{"formula": "CoPt", "case": "slab model of the (11-20) surface, ~8 Å slab cut parallel to {110} of the cubic parent structure, with Fe occupying the outermost Co sites", "xc": "r2SCAN", "work function φ [eV]": 4.75}
{"formula": "NbPdSi", "sg": "#62", "case": "(001) facet, d_slab = 3.7 Å", "xc": "PBEsol", "work function φ [eV]": 4.28}
{"formula": "IrSi2Ti", "sg": "#31", "case": "(100) facet, d_slab = 7.9 Å", "xc": "PBE", "work function φ [eV]": 4.68}
{"formula": "CNZr4", "sg": "#65", "case": "(010) facet, d_slab = 15.3 Å", "xc": "PBEsol", "work function φ [eV]": 3.22}